First-principles data

When the second intermediate in the aqueous oxidation of the Ga-As bond of Ga(OH)2(H2O)-AsH2 (a cluster model of GaAs) by HO2⁻ (3 further explicit waters, etchant at 1 mol/L, multistep oxidation; at this point: with the bond whole and a new group other than water on the metal after the oxidant has split) is calculated with ωB97M-V/SMD//B3LYP-D4, the Ga-As Wiberg bond order (bond to the leaving group) is 0.64, the intrinsic atomic orbital charge on the central Ga is 1.10 e and the intrinsic atomic orbital charge on the leaving As is 0.81 e.